First-principles data

Compound & Method & Valence offset (film less substrate) [eV] & Conduction offset (film less substrate) [eV] \\
\hline
tetragonal Bi2O2Te(103)/cubic Mg3P2(110) heterojunction & r2SCAN+rVV10 with HSE06 band edges & 0.945 & -1.09 \\
F-43m InP(100) on I4/m Ba2CaWO6(001), fit 2 & r2SCAN+rVV10 with HSE06 band edges & 2.27 & -0.592 \\